Calculated properties

bare Ru(0001), band of the rock of CH2 bonded to C and three Ru (one mode per cell) at the reacting site before the step Et* + H* → C2H6 (earlier: C2H6 dissociates at a bond to H), 1.0 nm² cell; rev-vdW-DF2 (remark: such values missed their lab check in r2SCAN+rVV10); ν̃_harm 598 cm^-1
Au (space group Fm-3m), Nb on Au's site at the intrinsic stacking fault on (111); r2SCAN; QTAIM charge of Nb in the site adjacent to the fault plane 1.58 e; distance between niobium and its closest atom, for Nb on the site nearest the fault plane 2.88 Å; Bader charge on Nb in the bulk-like region far from the fault 1.57 e; shortest bond length of Nb in the bulk-like region away from the fault 2.88 Å; defect relaxation volume away from the fault, in the bulk-like region 0.3 Å³
c-silicon, substitutional bromine atom; r2SCAN with HSE06 band edges (remark: a charge may not be stable); ZPL energy for electron capture by the +2 charge state 0.89 eV; d<sub>FC</sub> (electron capture, initial charge state +2) 0.05 eV; 300 K emission peak width (FWHM) for capture of a CBM electron by the +2 charge state 0.12 eV
wurtzite Al<sub>0.67</sub>Sc<sub>0.33</sub>N(0001) thin-film capacitor with its top and bottom Al(111) electrodes shorted together, 8 cation planes thick, ordered alloy with zigzag chains of the rarer cation, fcc Al strained to fit the film, abrupt single-domain model, with 1/3 N added for each outermost cation at its top interface, polarized away from the top interface; TASK on r2SCAN+rVV10 geometries (remark: the same calculation in HSE06 missed its lab check; an electrode reconstructed); φ<sub>Bn</sub> at the interface where P points from the electrode into the film 1.19 eV; electron barrier Φ<sub>e</sub> at the interface with positive bound polarization charge 1.53 eV; p-type SBH (polarization away from the interface) 2.81 eV; p-type SBH (polarization into the interface) 2.48 eV
polar orthorhombic (Pca21) HfO2 with Lu on 3.12% of the cation sites and Nb on 3.12% of the cation sites, stress-free, one quasi-random Hf30LuNbO64 cell; LDA (remark: not checked against measurements); polycrystalline bulk modulus in the Hill approximation 236 GPa; polycrystalline shear modulus in the Hill approximation 119 GPa
α-quartz SiO2 (space group P3221), Zn on Si's site, net spin 1 μB at charge +1 and 0 μB at charge 0, in a metastable form at charge +1; HISS (remark: it has rearranged away from the named sites; the same atoms are lower as another defect; such values missed their lab check); vertical emission energy for radiative electron capture at charge state +1 5.61 eV; vertical excitation energy from the VBM to the defect level, initial charge state +1 3.36 eV
a-HfO<sub>2</sub> slab with 6.7 surface OH per nm², tetrakis(dimethylamido)hafnium adsorbed on a full inhibitor layer of pyrrole (bound by pyrrole + OH* → C4H4N* + H2O; 3.3 per nm²), less one molecule per cell,, 1.19 nm² periodic slab, gas held at 10 Pa; transition-state theory on rev-vdW-DF2//r2SCAN+rVV10 (remark: not checked against measurements; one patch of a glass that a learned potential made; with estimated vibrations); log10 of the equilibrium fractional coverage by the intact molecule at 250 °C, ignoring reactions -7.3
a shorted capacitor of wurtzite Al0.67Sc0.33N (0001) between Pt(111) electrodes, 8 cation planes thick, ordered alloy with zigzag chains of the rarer cation, fcc Pt strained to fit the film, single domain, with 1 N added for each outermost cation at its top interface, polarized away from the top interface; HSE06 band edges on the r2SCAN+rVV10 line-up (remark: this method missed its lab check; an interface reacted); φ<sub>Bn</sub> at the interface where P points from the electrode into the film 2.58 eV; electron barrier Φ<sub>e</sub> at the interface with positive bound polarization charge 2.46 eV; p-type SBH (polarization away from the interface) 1.60 eV; p-type SBH (polarization into the interface) 1.72 eV
Mo (space group Im-3m), interstitial P, under 1 bar of P2, if no compound forms; RPBE on rescaled r2SCAN geometries (remark: not checked against measurements); log10 of the phosphorus solubility (atoms per host atom) at 100 °C -45.7; log10 of the phosphorus solubility (atoms per host atom) at 400 °C -27.4; log10 of the phosphorus solubility (atoms per host atom) at 800 °C -18.9
BuPO3H2 adsorbed on bare Cu2O(111), molecularly adsorbed at 0.81 per nm²; ωB97M-V//r2SCAN+rVV10 (remark: not checked against measurements); adsorption energy, defined as E(adsorbate/surface) − E(surface) − E(free adsorbate) -2.77 eV
gaseous IrCp⁺, doublet, cation of: (cyclopentadienyl)iridium; ωB97X-D3(BJ); zero point energy (ZPE) 2.270 eV
sapphire (alumina), iron interstitial defect, net charge +2 e; PBEsol; on-site IFC of Fe (softest axis) 35.2 eV/Å²; on-site force constant of Fe along the intermediate principal axis 35.2 eV/Å²; maximum principal value of the onsite force-constant tensor Φ<sub>ii</sub> of the iron atom 38.0 eV/Å²
gas-phase ligand-exchange reaction MoOF<sub>4</sub> + AlH<sub>3</sub> → MoH(O)F<sub>3</sub> + AlH<sub>2</sub>F; transition-state theory with Eckart tunneling on ωB97M-V//ωB97X-D3(BJ) (remark: not checked against measurements; in ωB97M-V at 300 °C it's limited by collisions, so only an upper bound; overstated, as the saddle lies below the reactants; the pair may be trapped as a complex); log10 of the per-collision reaction probability at 100 °C in the high-pressure limit 0.0; log10 of the per-collision reaction probability at 200 °C in the high-pressure limit 0.0; log10 of the per-collision reaction probability at 300 °C in the high-pressure limit 0.0; log10 of the per-collision reaction probability at 400 °C in the high-pressure limit 0.0
4H-silicon carbide (space group #186), substitutional fluorine on the carbon site, 4H polytype, hexagonal (h) C site, neutral, 1 unpaired electron, F relaxed off the site, 1e20 defects/cm³; PBEsol (partly with r2SCAN force constants) + T-matrix and Boltzmann transport (remark: the same calculation in r2SCAN missed its lab check; leaves out scattering by the defect's spin or reorientation; may not be converged in the phonon mesh; from a small supercell, whose images affect the defect strongly; rough, as an atom is too loosely held to be harmonic); κ<sub>lat</sub> perpendicular to c at 300 K 133 W/mK; phonon thermal conductivity parallel to the c-axis at T = 300 K 122 W/mK
GaN(0001) with H background coverage around the reaction site, reaction GaH(g) + NH2* → NH(GaH2)* (insertion in a surface bond) at a surface Ga atom, H-covered to 0.75 monolayer, next to an H-covered Ga, 1.05 nm² periodic surface cell; r2SCAN+rVV10 (remark: not checked against measurements; the surface rearranged as it relaxed); forward reaction barrier from the adsorbed state 2.63 eV; apparent barrier referenced to separated reactants -0.50 eV; barrier for the reverse reaction 1.77 eV
MnP-type zirconium monotelluride (space group #62), relaxed using the r2SCAN functional, b the shortest axis and a the longest; PBEsol + Boltzmann transport with a constant mean free path (remark: the same calculation in r2SCAN missed its lab check); n<sub>H</sub>(295 K) from the magnitude of the mean Hall coefficient 0.614 ×10²² cm⁻³; ratio of Hall mobility to mean free path (in nm) at 295 K 2.79 cm² V⁻¹ s⁻¹
gas-phase reaction Zr(OiPr)4 → ZrH(OiPr)3 + Me2CO; transition-state theory on ωB97M-V (remark: not checked against measurements; the saddle lies below the separated products); log10(k∞/s⁻¹) at 200 °C -7.9; log10(k∞/s⁻¹) at 300 °C -4.4; log10(k∞/s⁻¹) at 400 °C -1.8
interface between hcp Ru(0001) and fcc Rh(111), listed from the bottom up, strained by up to 0.3%, each crystal's close-packed rows turned from the last one's by 22°; r2SCAN (remark: an idealized interface); interlayer distance between the lower Ru and the upper Rh 2.14 Å; shortest distance from Ru atoms in the lower slab to Rh atoms in the upper slab 2.61 Å
reaction Mo((CH3)3CN)(N(CH3)2)* → Mo((CH3)3CN)* + N(CH3)2* on Si-terminated hexagonal MoSi2(10-11); harmonic transition-state theory on optB88-vdW//rev-vdW-DF2 (remark: the same calculation in rev-vdW-DF2 missed its lab check on barriers; the surface itself rearranges; no saddle, and the path may rise further); log10 k<sub>f</sub>(200 °C) in s⁻¹ 8.5; log10 k<sub>f</sub>(300 °C) in s⁻¹ 9.5; log10 k<sub>f</sub>(400 °C) in s⁻¹ 10.3; log₁₀(k_−1/s⁻¹), reverse step, per site with θ = 1 for each reacting adsorbate, T = 300 °C 5.4
the aqueous cleavage of the P-F bond of [PH(O)2-F]⁻ by acid hydrolysis with H3O⁺, 3 further explicit waters, etchant at 1 mol/L, associative path; B3LYP-D4/C-PCM (remark: this method missed its lab check; probably too high, as the hydronium must stay beside the bond); ΔG at 25 °C from the lower to the upper of the two points defining the ωB97M-V barrier 100.7 kJ mol⁻¹
reaction SiCl<sub>3</sub>F* → SiCl<sub>2</sub>F* + Cl* on Ru/Si-terminated CsCl-type RuSi(110); r2SCAN+rVV10//rev-vdW-DF2 (remark: the same calculation in rev-vdW-DF2 missed its lab check; DFT didn't follow the whole path); E<sub>TS</sub> − E<sub>IS</sub>, with the adsorbed reactant as initial state 0.65 eV; transition-state energy relative to the gas-phase reactant 0.17 eV
gas-phase reaction MoOI3 → MoOI2 + I; a collision-limit estimate on ωB97M(2)//PBE0-D3(BJ) with Lindemann falloff (remark: not checked against measurements); log10 of an upper bound on the rate constant in s⁻¹ at 300 °C, in 100 Pa of N<sub>2</sub> -5.0
gaseous ZnMe, name: methylzinc; ωB97X-D3(BJ); zero point energy (ZPE) 0.936 eV; lowest harmonic vibrational frequency 457 cm^-1; highest vibrational frequency in the harmonic approximation 3155 cm^-1
the reaction CH3C(CH2)N* → CH3C(CH)N* + H* on W(110); optB88-vdW//rev-vdW-DF2 (remark: not checked against measurements); reaction energy at infinite separation of the adsorbed species -0.54 eV